First-principles data

When Ni on Al's site in Ni2Al3 [P-3m1] (the 1a Al site) is calculated with LAK + defect scattering theory (remark: not checked against measurements), the Tr(Δρ0)/(3c) (c → 0) is 22.2 μΩ cm per at.%.
When interstitial F in amorphous In-Ga-Zn oxide (In:Ga:Zn = 5:1:3) (charge -1, as a fluoride ion, with F bonded to In at 2.16 Å, In at 2.23 Å, Zn at 2.30 Å) is calculated with DFT-r2SCAN (remark: a learned potential made the glass), the harmonic wavenumber of the highest localised defect vibration (host immobilised) is 396 cm⁻¹ and the QTAIM charge of that F atom is -0.81 e.
When Hf(NO3)4 adsorbed on AlN(0001) with a mixed 3:1 NH₂:NH₃ termination, one group on every top Al atom (1.00 nm² surface unit cell, gas-phase pressure of 10 Pa) is calculated with transition-state theory on rev-vdW-DF2//r²SCAN+rVV10 (remark: not checked against measurements; the adsorbed molecule has a nearly broken bond; the polar slab has an unscreened field), the log10 θ_mol,eq (fractional, non-reactive) at 250 °C is -12.0.
We ran r²SCAN on r²SCAN+rVV10 geometries on an N atom (bonded to N) of intact adsorbed N2 on clean RuAl(110) (surface coverage 1.00 nm⁻²) and found that its Bader effective charge of nitrogen in the ground state is 0.30 e, its Q_Bader of N (final state, incl. core-hole charge) is -0.64 e and its core-hole-induced increase in the adsorbate's Bader electron count (overestimates CT) is 0.99.